Calculations on ordered Ge0.625Sn0.375 (R3m, rhombohedral) with HISS yield a calculated bandgap energy of 0.00 eV. Calculations on Mg3HgSe2Te2 (P3m1) (on the lattice of Cd3HgSe2Te2) with HSE12 yield a calculated bandgap energy of 1.57 eV.